Simulation summary

Compound	System	Theory	Remark	Result
α-cristobalite SiO2(101) with 4.9 Si-H per nm²	surface O atom (bonded to 2 Si; 0.4 Å below the surface's top heavy atom; one of 16 alike)	r²SCAN+rVV10	-	bond distance R(O–Si) 1.62 Å
W impurity in the coherent twin boundary (Σ3 [1-10](111) symmetric tilt) of FCC Cu	substitutional solute on the Cu site, 3.01 atoms nm⁻²	r2SCAN	the solute's site lies off the boundary plane	nearest-neighbour W–Cu spacing (minimum) 2.53 Å; net Bader charge of the W solute atom 0.55 e; segregation-induced normal expansion of the grain boundary, relative to the undecorated boundary 0.10 Å